Simulation summary

At the hybrid DFT (HSE06) level, the Y_{Hf}–Ta_{Hf} complex in HfO2 in #29 (charge +1, spin 1/2, about C1 symmetry, nucleus: O with 2 Hf at 2.11 to 2.15 Å, 1 Y at 2.37 Å and 1 O at 2.38 Å, with the most spin) (remark: the electron may be partly the host's own) shows an isotropic ¹⁷O hyperfine coupling a of -50.0 MHz, an axial ¹⁷O hyperfine coupling b (A∥ = a + 2b) of -103 MHz, a quadrupole coupling eQVzz/h of ¹⁷O of -11.4 MHz, a field-gradient asymmetry η of 0.14, a net spin on the atom (in its Voronoi cell) of 0.667 electrons and a net s spin on the atom (in its PAW sphere) of 0.011 electrons.
According to DD-PBE0 on HSE06 geometries, the La_{Al}–C_{Al} complex in sapphire (Al2O3) (charge +2, spin 1/2, about C1 symmetry, nucleus: O with 3 Al at 1.79 to 1.98 Å, 2.08 Å from the atom with the most spin) has an isotropic ¹⁷O hyperfine coupling a of -96.4 MHz, an axial ¹⁷O hyperfine coupling b (A∥ = a + 2b) of -60.7 MHz and a net spin on the atom (in its Voronoi cell) of 0.364 electrons.
At the hybrid DFT (HSE06) level, the Ti_{Zr}–Si_{Zr} complex in monoclinic ZrO2 (charge +1, spin 1/2, about C1 symmetry, nucleus: O with 1 Si at 1.67 Å and 2 Zr at 2.46 to 2.64 Å, 2.14 Å from the atom with the most spin) (remark: a lower, rearranged state exists) shows an isotropic ¹⁷O hyperfine coupling a of -74.6 MHz, an axial ¹⁷O hyperfine coupling b (A∥ = a + 2b) of -66.9 MHz, a quadrupole coupling eQVzz/h of ¹⁷O of 6.73 MHz, a field-gradient asymmetry η of 0.35, a net spin on the atom (in its Voronoi cell) of 0.405 electrons and a net s spin on the atom (in its PAW sphere) of 0.012 electrons.